Calculations on cubic perovskite KNbO3 with MACE-MPA-0 (machine-learned potential) yield a highest zone-centre vibration of the computed cell of 847.9 cm⁻¹. Calculations on HfTiO4 in P-42_1m with HSE06 yield a computed band gap of 3.9 eV. In the lab, HfTiO4 (orthorhombic, Pbcn) shows an optical gap of 3.42 eV (film, as deposited, indirect allowed transition, XPS Hf:Ti 0.48:0.52, optical absorption).